{"compound": "Ru on the Al site at the Σ3 (112)[11̄0] symmetric tilt grain boundary of CsCl-type RuAl", "system": "2.29 solute atoms per nm²", "method": "r2SCAN meta-GGA", "minimum Ru-Ru distance [Å]": 2.52, "minimum Ru-Al distance [Å]": 2.99, "Bader charge of the Ru solute [e]": -0.05, "additional expansion perpendicular to the boundary plane vs. the clean boundary [Å]": 0.05}
{"compound": "a-In-Ga-O (cation ratio In:Ga = 2:1)", "system": "Ga atom (bonded to 4 O at 1.81 to 1.88 Å) (the higher in coupling of 2 such), defect-free, quenched sample 1", "method": "HSE06 on r²SCAN geometries", "remark": "such values missed their lab check; a learned potential made the glass", "quadrupole interaction constant C_Q of the ⁷¹Ga nucleus [MHz]": 26.5}
{"compound": "gas-phase reaction Hf(CH3O)(MeCp)2(CH3) + Si(NH2)4 → Hf(CH3O)(MeCp)2(NH2) + Si(CH3)(NH2)3", "system": "second reactant: a molecular model of an amino group; surface modeled: silicon nitride", "method": "PW6B95-D3(BJ)//ωB97X-D3(BJ)", "remark": "not checked against measurements", "molar reaction enthalpy Δ_rH at T = 298 K [kJ mol⁻¹]": -17.3}
{"compound": "anion dissociation (GaClI⁻ → GaCl⁻ + I, gas phase)", "method": "ωB97M-V//ωB97X-D3(BJ)", "remark": "not checked against measurements", "0 K dissociation energy [eV]": 3.77}
{"compound": "clean Pt(111)", "system": "full inhibitor layer of ethanol (bound by EtOH → C2H5O* + ½ H2), 1.67 nm² cell, 4.2 molecules per nm²", "method": "optB88-vdW//r²SCAN+rVV10", "remark": "r2SCAN+rVV10 missed its lab check on layers' densities and losses", "mean per-molecule reaction energy (ΔE) [eV]": -0.53, "ΔE_rxn for re-adsorbing the most weakly bound molecule [eV]": -0.28}
{"compound": "hydroxylated (101) face of α-cristobalite SiO₂ with 4.9 OH nm⁻² present as single silanols", "system": "band of the bend of OH bonded to Si (mixed with the motion of the slab's own bonds; Si-O stretch of OH bonded to Si; 2 modes per cell) at the reacting site before the step O-H* + Hf(NEtMe)4 → O-Hf(NEtMe)3* + HNEtMe, 1.6 nm² cell", "method": "r²SCAN+rVV10", "weight of the assigned motion in the band [%]": 54}
{"compound": "gaseous GaH2(NHMe)", "system": "name: dihydrido(methylamido)gallium", "method": "ωB97M-V//ωB97X-D3(BJ)", "remark": "not checked against measurements", "adiabatic ionization energy [eV]": 8.37}
{"compound": "an interstitial O2 molecule in amorphous In-Ga-Zn oxide (In:Ga:Zn = 2:1:1)", "system": "at a site beside a void where it rests at charge 0 as a triplet O2 molecule, with O bonded to Zn at 2.43 Å, and O bonded to no metal, Fermi level at the conduction band minimum, against O2 gas", "method": "DD-PBE0", "remark": "a learned potential made the glass; not checked against measurements, and a related check on crystals missed; without dispersion; one site in one model", "energy required to form the defect in charge state 0 [eV]": 0.45, "energy required to form the defect in charge state -1 [eV]": -0.03, "energy required to form the defect in charge state -2 [eV]": -1.22}
{"compound": "clean Ru(0001)", "system": "(cyclopentadienyl)tris(dimethylamido)hafnium adsorbed on a full inhibitor layer of butanethiol (bound by BuSH → C4H9S* + ½ H2; 5.7 per nm²), less one molecule per cell,, 1.57 nm² cell", "method": "optB88-vdW//r²SCAN+rVV10", "remark": "not checked against measurements", "adsorption energy of the intact molecule, negative when bound [eV]": -0.93}
{"compound": "an isolated pair of neutral Nb and Os atoms", "system": "lowest electronic state found, relative to the separate atoms", "method": "scalar-relativistic CCSD(T)", "remark": "not checked against measurements", "interatomic potential energy U(r) at r = 0.9 Å [eV]": 375.0, "interatomic potential energy U(r) at r = 1 Å [eV]": 222.3}
{"compound": "[MoO₂(C₂H₄NO₂)(OH)(H₂O)](aq)", "system": "distorted octahedral, singlet, ligand bound by 1 amine N and 1 carboxyl O; ligand, in any protonation state: glycinate", "method": "B3LYP-D4/C-PCM with no outer waters", "bond length r(O-H) at the H bearing the most positive charge [Å]": 0.971, "zero-point energy [kJ mol⁻¹]": 301.8, "number of atoms directly bonded to the molybdenum atom": 6}
{"compound": "porous organosilica glass (SiCOH) with Me/Si = 2/3 (simulation cell: Si₂₇C₁₈O₄₅H₅₄)", "system": "reaction Si-O + H2 → Si-H + H-O of one molecule with one Si-O bond, at one 1.63 Å bond picked as typical, with the attacked Si bonded to 3 O and 1 C, and the leaving O to 2 Si at an angle of 133° to the bond", "method": "rev-vdW-DF2 on r²SCAN+rVV10 geometries", "remark": "the same calculation in r2SCAN+rVV10 missed its lab check on reaction energies; the glass is a bond-switching model", "net reaction energy E_rxn (reference: molecule in vacuum and empty glass matrix, negative values favorable) [eV]": 1.23}